Computed values

[r²SCAN] Y2AuC [P63/mmc]: interband ε2 (0.5 eV) = 39, interband ε2 (0.75 eV) = 29, interband ε2 (1 eV) = 7.8, interband ε2 (1.25 eV) = 3.3, interband ε2 (1.5 eV) = 6.9, interband ε2 (2 eV) = 16
[r²SCAN] SrIrPdGaSn [P4/nmm]: interband ε2 (3 eV) = 7.4, interband ε2 (5 eV) = 6.8
[r²SCAN] Pd12CuSn3 [P4/mmm]: interband ε2 (0.5 eV) = 88, interband ε2 (0.75 eV) = 60, interband ε2 (1 eV) = 42, interband ε2 (1.25 eV) = 43, interband ε2 (1.5 eV) = 41, interband ε2 (2 eV) = 24
[r²SCAN+rVV10] AgTe5 [Cmcm]: interband ε2 (3 eV) = 3.6, interband ε2 (5 eV) = 2.9
[r²SCAN] Ti6As2O [C2/m]: interband ε2 (3 eV) = 13, interband ε2 (5 eV) = 8.1
[r²SCAN] double hexagonal close-packed Ce [P63/mmc]: interband ε2 (3 eV) = 22, interband ε2 (5 eV) = 4.3
[r²SCAN] BaAu5In2 [Immm]: interband ε2 (3 eV) = 6.1, interband ε2 (5 eV) = 4.8
[r²SCAN] TiTa2Rh5 [Pbam]: interband ε2 (0.5 eV) = 66, interband ε2 (0.75 eV) = 45, interband ε2 (1 eV) = 35, interband ε2 (1.25 eV) = 30, interband ε2 (1.5 eV) = 29, interband ε2 (2 eV) = 27
[r²SCAN] Mg2Au3Sn [P4/mmm]: interband ε2 (3 eV) = 7.1, interband ε2 (5 eV) = 3.7
[r²SCAN] Rh4SiP [R-3m]: interband ε2 (0.5 eV) = 51, interband ε2 (0.75 eV) = 24, interband ε2 (1 eV) = 16, interband ε2 (1.25 eV) = 14, interband ε2 (1.5 eV) = 11, interband ε2 (2 eV) = 9.7
[r²SCAN] CuAl3 [Pnma]: interband ε2 (0.5 eV) = 104, interband ε2 (0.75 eV) = 88, interband ε2 (1 eV) = 78, interband ε2 (1.25 eV) = 72, interband ε2 (1.5 eV) = 60, interband ε2 (2 eV) = 41
[r²SCAN] Zr2AlB2 [Cmmm]: interband ε2 (0.5 eV) = 35, interband ε2 (0.75 eV) = 27, interband ε2 (1 eV) = 25, interband ε2 (1.25 eV) = 25, interband ε2 (1.5 eV) = 22, interband ε2 (2 eV) = 17
[r²SCAN] Fe2IrSi [Immm]: interband ε2 (3 eV) = 15, interband ε2 (5 eV) = 8.7
[r²SCAN+rVV10] Sr2RhN [P4/mmm]: interband ε2 (3 eV) = 4.0, interband ε2 (5 eV) = 2.8
[r²SCAN] VMoGaC [P-3m1]: interband ε2 (3 eV) = 17, interband ε2 (5 eV) = 10
[r²SCAN] V6MnFe [P4/mmm]: interband ε2 (0.5 eV) = 59, interband ε2 (0.75 eV) = 40, interband ε2 (1 eV) = 34, interband ε2 (1.25 eV) = 31, interband ε2 (1.5 eV) = 34, interband ε2 (2 eV) = 34
[r²SCAN] Pd5GaAs [P4/mmm]: interband ε2 (3 eV) = 10, interband ε2 (5 eV) = 5.6
[r²SCAN] ScMgIr [P-62m]: interband ε2 (3 eV) = 16, interband ε2 (5 eV) = 6.7
[r²SCAN] Mg4IrAu2 [R-3m]: interband ε2 (3 eV) = 9.0, interband ε2 (5 eV) = 4.4
[r²SCAN+rVV10] Dy4BIBr4 [C2/m]: interband ε2 (0.5 eV) = 7.8, interband ε2 (0.75 eV) = 1.8, interband ε2 (1 eV) = 0.34, interband ε2 (1.25 eV) = 1.1, interband ε2 (1.5 eV) = 2.4, interband ε2 (2 eV) = 3.9
[r²SCAN] Ag5SeO6 [C2/m]: interband ε2 (3 eV) = 2.2, interband ε2 (5 eV) = 3.6
[r²SCAN] Mg8Rh [I4/mmm]: interband ε2 (0.5 eV) = 75, interband ε2 (0.75 eV) = 57, interband ε2 (1 eV) = 40, interband ε2 (1.25 eV) = 34, interband ε2 (1.5 eV) = 37, interband ε2 (2 eV) = 25
[r²SCAN] ScWB4 [Immm]: interband ε2 (0.5 eV) = 52, interband ε2 (0.75 eV) = 30, interband ε2 (1 eV) = 21, interband ε2 (1.25 eV) = 17, interband ε2 (1.5 eV) = 15, interband ε2 (2 eV) = 18
[r²SCAN] Y2CoRuSi2 [P-4m2]: interband ε2 (3 eV) = 8.5, interband ε2 (5 eV) = 8.6
[r²SCAN] CaMo13P9 [P-6m2]: interband ε2 (0.5 eV) = 102, interband ε2 (0.75 eV) = 53, interband ε2 (1 eV) = 48, interband ε2 (1.25 eV) = 41, interband ε2 (1.5 eV) = 29, interband ε2 (2 eV) = 22
[r²SCAN] CaIrSn [P-62m]: interband ε2 (0.5 eV) = 74, interband ε2 (0.75 eV) = 48, interband ε2 (1 eV) = 46, interband ε2 (1.25 eV) = 29, interband ε2 (1.5 eV) = 22, interband ε2 (2 eV) = 17
[r²SCAN] K2Na3Pb [R-3m]: interband ε2 (3 eV) = 3.0, interband ε2 (5 eV) = 1.3
[r²SCAN] Ca2MgAg4Ga3 [P-4m2]: interband ε2 (3 eV) = 5.7, interband ε2 (5 eV) = 4.2
[r²SCAN] Ca4SiP [P4/mmm]: interband ε2 (0.5 eV) = 0.76, interband ε2 (0.75 eV) = 0.20, interband ε2 (1 eV) = 0.10, interband ε2 (1.25 eV) = 0.18, interband ε2 (1.5 eV) = 1.4, interband ε2 (2 eV) = 4.5
[r²SCAN] Sr2Pd3ZnSn4 [P-4m2]: interband ε2 (3 eV) = 5.3, interband ε2 (5 eV) = 6.4
[r²SCAN] Sr2Ag3Zn5 [P-4m2]: interband ε2 (0.5 eV) = 80, interband ε2 (0.75 eV) = 66, interband ε2 (1 eV) = 49, interband ε2 (1.25 eV) = 29, interband ε2 (1.5 eV) = 20, interband ε2 (2 eV) = 11
[r²SCAN] Sr2Zn4Sn3Bi [P-4m2]: interband ε2 (0.5 eV) = 30, interband ε2 (0.75 eV) = 21, interband ε2 (1 eV) = 16, interband ε2 (1.25 eV) = 11, interband ε2 (1.5 eV) = 13, interband ε2 (2 eV) = 29